HSE06@PBE run on Cd₂As₃I (C2/c), +2% biaxial strain in the (010) plane, other dimensions held finished: theoretical energy band gap = 1.26 eV